Simulation summary

[rev-vdW-DF2] loss of one H atom from adsorbed CH₃CH₂OH to the Ru(0001) surface, leaving CH₃CH₂O* and H*, at a CH₂CHCH₂ precoverage of 2.9 per nm², surface cell area 1.02 nm² (remark: this method missed its lab check on clean surfaces' barriers; it binds differently on the clean surface): transition-state energy relative to that on the clean surface, both referenced to the gas phase = 0.00 eV
[GGA-PBEsol] Al1 Ir1 in Pm3̄m, F randomly substituted for Ir, 11.8 defects per 100 lattice sites, i.e. 24% of the Ir sublattice (remark: the lattice partly rebuilt itself on relaxing; not fully relaxed): closest F···F contact = 2.15 Å, minimum F–Ir nearest-neighbor distance = 2.31 Å, minimum F–Al nearest-neighbor distance = 1.77 Å, closest Ir···Ir contact = 2.78 Å, minimum Ir–Al nearest-neighbor distance = 2.36 Å, closest Al···Al contact = 2.67 Å
[harmonic transition-state theory on r2SCAN+rVV10//rev-vdW-DF2] reaction Ta(NH2)Cp2* → TaCp2* + NH2* on N-terminated ε-TaN(10-11) (remark: the same calculation in rev-vdW-DF2 missed its lab check on barriers): decadic logarithm of the forward rate coefficient in s⁻¹ at 200 °C = 7.5, decadic logarithm of the forward rate coefficient in s⁻¹ at 300 °C = 8.3, decadic logarithm of the forward rate coefficient in s⁻¹ at 400 °C = 8.9, log10 of the site-normalized backward rate constant in s⁻¹ at unit coverages, 300 °C = -2.2
[LDA on r2SCAN+rVV10 geometries] shorted capacitor of polar (Pca21) Hf0.5Zr0.5O2 (001) on Ti-ended TiN(111) and under Au(111), 8 cation planes thick, ordered alloy, rock-salt TiN and fcc Au strained to fit the film, abrupt single-domain model, polarization counted from cubic fluorite (remark: not checked against measurements; an electrode reconstructed): difference in average electron barrier height of the two interfaces (polarization up minus down) = 0.88 eV, Eup − E_down per unit area = -1.80 J/m²
[r2SCAN+rVV10 with HSE06 band edges] monoclinic As₂Se₃ in P2₁/c, Be dopant on an As site, 4e Wyckoff site, 3 Se neighbours, mean distance 2.42 Å (remark: a charge may not be stable; this method missed its lab check): charge-state transition level (0/+) referenced to the VBM = 0.31 eV, charge-state transition level (0/+) under the CBM = 1.68 eV, charge-state transition level (-/0) referenced to the VBM = 0.41 eV, charge-state transition level (-/0) under the CBM = 1.58 eV
[ωB97M-V/SMD//B3LYP-D4 with no outer waters] the aqueous equilibrium [WO3(OH)]⁻ + C2H4O3 ⇌ [WO2(C2H2O3)(OH)]⁻ + H2O, ligand, in any protonation state: glycolate (remark: not checked against measurements, and ωB97M-V/SMD's mean absolute error on binding constants is 9.3 log units): log K at 25 °C = 6.2, standard reaction Gibbs energy at 25 °C = -35.2 kJ mol⁻¹
[HSE06 ΔSCF on r2SCAN+rVV10 geometries] rutile SnO₂(110) bearing terminal and bridging OH at 4.7 and 4.7 nm⁻² respectively, F atom (in F5W; bonded to W) of the adsorbed product of the step O-H* + WF6 → O-WF5* + HF, 0.78 nm⁻² coverage (remark: not checked against measurements; the product may have lower forms; less sure, as electrons probably drifted into a level that the hole pulls down): F 1s XPS chemical shift referenced to the F atom bonded to W in the free WF₆ molecule = -3.12 eV
[HSE06 hybrid DFT] alpha-Al₂O₃ in R3̄c, complex formed by a Hf dopant on an Al site and a Ca dopant on an Al site, charge +1, spin 1/2, about C1 symmetry, nucleus: Al with 6 O at 1.84 to 1.97 Å, 1.87 Å from the atom with the most spin (remark: the isotropic part lacks core polarization): principal ²⁷Al hyperfine coupling of smallest magnitude = -9.79 MHz, ²⁷Al principal hyperfine constant Aii (middle in magnitude) = -11.7 MHz, ²⁷Al principal hyperfine constant Aii (largest in magnitude) = -12.4 MHz
[r2SCAN+rVV10] one H2 molecule on free-standing graphene with a divacancy whose 4 rim atoms each carry one H (remark: r2SCAN+rVV10 missed its lab check on the few such cases measured; one such state, which may not be the lowest): energy relative to the free gas, dissociated and chemisorbed = 0.19 eV
[r2SCAN+rVV10] Si DB with three C nearest neighbours near the interface of SiO₂/4H-SiC, polar faces, 0.8 Å into the 4H-SiC from interface 1, the Si face, (0001), of 4H-SiC against SiO2, total charge 0, reaction: Si-H + H′2 → Si-H′ + HH′ (remark: one path at one site in one model; an end point may not be fully relaxed; the reactants have a lower arrangement; the same calculation in HSE06 missed its lab check): E(initial) w.r.t. isolated passivated site (q = 0) + gas-phase H₂ = 0.02 eV
[optB88-vdW//rev-vdW-DF2] fragmentation of surface-bound Mo(NH₃)P(PF₃)₄ into surface-bound Mo(NH₃)P(PF₃)₃ and PF₃ on the (001) face of beta-Mo₂N terminated by molybdenum and nitrogen (remark: this method puts whole depositions too far uphill): reaction energy E_rxn, non-interacting separate adsorbates = -0.77 eV
[HISS] HfZrO4 in Pc, Si on Hf's site next to a vacancy of O, on the O site with 2 Hf + 1 Zr neighbours at a mean 2.11 Å, net spin 0 μB at charge +2 and 1 μB at charge +1 (remark: one charge is never the lowest (negative U); such barriers missed their lab check, and real ones can be far lower): non-radiative electron-capture barrier by Marcus theory, starting from charge state +2 = 0.02 eV
[r2SCAN meta-GGA] Li1 O3 Ta1 in R3c, (011̄2) cleavage, LiNbO₃ structure, interlayer spacing of 1.03 Å at the cleavage plane before separation, one face Li-terminated and the other O-terminated (remark: not checked against measurements; may depend on the slab's thickness): relaxed W_sep (1×1 cell, total for the two surfaces) = 2.27 J/m², ideal work of separation W_sep to create two unrelaxed surfaces = 3.66 J/m², ideal work of separation per severed bond (no relaxation) = 0.80 eV
[GGA-PBEsol] Al8 Mo3 in C2/m, complex formed by an Al vacancy defect and O in an interstitial position, Al vacancy at the 4i site, nearest neighbor Mo at 2.55 Å, β = 101° (remark: not checked against measurements): formation energy relative to the most stable O site in the extreme Al-rich limit, where a native defect has zero formation energy = 3.29 eV, formation energy relative to the most stable O site in the extreme Mo-rich limit, where a native defect has zero formation energy = 1.04 eV, E_f − E_f,min for O sites at mid-range chemical potentials = 1.62 eV
[DD-r2SCAN] monoclinic HfO₂, complex formed by a Ta dopant on a Hf site and a Sn dopant on a Hf site, total magnetic moment 0 μB for q = +1 and 1 μB for q = 0, metastable configuration at q = 0 (remark: one charge is never the lowest (negative U); from an extrapolated curve; such barriers missed their lab check, and real ones can be far lower): classical barrier to electron trapping by the defect in charge state +1, from configuration-coordinate curves = 0.13 eV
[rev-vdW-DF2] H₂O(ads) → OH(ads) + H(ads) on Mo(321) at a Cl precoverage of 7.2 nm⁻², surface cell area 1.11 nm² (remark: this method missed its lab check on clean surfaces' barriers): barrier height from the adsorbed reactant to the transition state = 0.29 eV, activation barrier for the back reaction starting from separately adsorbed products = 1.60 eV, transition-state energy relative to that on the clean surface, both referenced to the gas phase = 0.09 eV
[transition-state theory on HSE06-D3(BJ)//r2SCAN+rVV10] α-cristobalite SiO₂(101) surface with 4.9 NH₂ groups per nm², etch step (*O)2SiF2 + HF(g) → (*O)SiF3 + *OH (HF breaking the Si-O back bond, with a neighbouring group of the surface as the proton's relay; once the site has reacted with 1 HF), 1.63 nm² surface cell (remark: r2SCAN+rVV10 missed its lab check on barriers; the surface is metastable, as it has a lower form): log10 of the reaction rate per free site in s⁻¹ from the gas phase at 1 Torr and 25 °C = -1.4, log10 of the reaction rate per free site in s⁻¹ from the gas phase at 1 Torr and 250 °C = -0.1, log10 of the reaction rate per free site in s⁻¹ from the gas phase at 1 Torr and 600 °C = 0.7, log10 of the rate constant in s⁻¹ for reaction from the adsorbed state at 25 °C = -0.9, log10 of the rate constant in s⁻¹ for reaction from the adsorbed state at 250 °C = 4.4, log10 of the rate constant in s⁻¹ for reaction from the adsorbed state at 600 °C = 7.3
[HSE06 ΔSCF on r2SCAN+rVV10 geometries] hydroxylated anatase TiO2(001), with 4.7 terminal OH per nm², I atom (in H2ISi; bonded to Si; accepting 2 H bonds from O) of reacted SiH2I2 (split into H2ISi (on O) and I (on Ti)), coverage 0.78 per nm² (remark: not checked against measurements; the real surface's full reconstruction is left out; other products may be lower): I 3d5/2 XPS chemical shift referenced to the I atom bonded to Si in the free SiH₂I₂ molecule = -1.22 eV
[r2SCAN+rVV10] β-Si₃N₄(0001) functionalized with 6.0 NH₂ and 6.0 NH per square nanometer, reaction Ta-N-H* + TaCl5 → Ta-N-TaCl4* + HCl (next cycle's ligand exchange; following N-H* + TaCl5 → N-TaCl4* + HCl and then N-TaCl4* + NH3 → N-TaCl3(NH2)* + HCl and then N-TaCl3(NH2)* + NH3 → N-TaCl2(NH2)2* + HCl and then N-TaCl2(NH2)2* + NH3 → N-TaCl(NH2)3* + HCl and then N-TaCl(NH2)3* + NH3 → N-Ta(NH2)4* + HCl; the grafted Ta is bonded to one NH of the surface), 1.50 nm² supercell: highest occupied level of the slab relative to the vacuum level before the reaction = -4.36 eV, position of the initial slab's lowest empty electronic state relative to E_vac = -0.98 eV, slab HOMO energy vs. vacuum after reaction (any gas-phase product removed) = -5.84 eV, E_LUMO − E_vac of the slab after reaction, with any gaseous byproduct removed = -3.84 eV
[r2SCAN with semicore states] amorphous In-Zn-O with In:Zn = 1:5, Zn atom (bonded to 4 O at 1.92 to 2.03 Å), defect-free, melt-quenched sample 4 (remark: such values missed their lab check; a learned potential made the glass): nuclear quadrupole coupling constant C_Q of ⁶⁷Zn = 15.1 MHz
[ωB97X-D3(BJ)] gaseous Fe(iPr-amd)2, name: bis(N,N'-diisopropylacetamidinato)iron: Hirshfeld charge of the iron atom = 0.36 e, Hirshfeld charge on each N,N'-diisopropylacetamidinato ligand = -0.18 e, Hirshfeld Nα − Nβ for the Fe atom = 3.64, Hirshfeld spin population on each N,N'-diisopropylacetamidinato ligand = 0.18
[HSE06-D3(BJ)//r2SCAN+rVV10] NiF2(110), reaction Ni(C2H5)* + F* + C2H6(g) → Ni(C2H5)2* + HF(g) at a top Ni atom (originally bonded to 5 F), 1.20 nm² cell (remark: not checked against measurements; electrons also move or pair): reaction energy for uptake of the ligand = 2.84 eV
[binary-encounter-Bethe (BEB) theory on G0W0 levels//ωB97X-D3(BJ)] gaseous GeCl3(OCH2CF3), name: trichloro(2,2,2-trifluoroethoxy)germane (remark: not checked against measurements): electron-impact total ionization cross section (TICS) at 12 eV = 0.00399 Å², electron-impact total ionization cross section (TICS) at 15 eV = 1.48 Å², electron-impact total ionization cross section (TICS) at 20 eV = 5.51 Å², electron-impact total ionization cross section (TICS) at 30 eV = 12.2 Å², electron-impact total ionization cross section (TICS) at 50 eV = 18.6 Å², electron-impact total ionization cross section (TICS) at 70 eV = 20.4 Å²
[LDA on r2SCAN+rVV10 geometries] Pca2_1 Hf₀.₅Zr₀.₅O₂ (100) slab in vacuum (6 cation layers), polar axis c, Hf and Zr in alternating planes, 1×2 cell, bare, doped with 1 Zn for Hf and 1 O vacancy per 51 Å² cell, dopants in the second cation layer at the face with the lower vacuum level before doping (remark: the same calculation in r2SCAN+rVV10 missed its lab check; the doped film is only metastable with the dopants in the middle; includes a rearrangement of a face with the dopants in the middle): E_seg, energy with the dopant at the segregated site minus that with it at the film center = -0.736 eV per Zn